Crystal  Case  Theory  Mean distance from Cl to 2 In neighbours (for the defect's Cl) [Å]
bixbyite indium oxide  point defect Cl_{O}, q = +1, point group C1  PBEsol at r²SCAN's lattice  2.445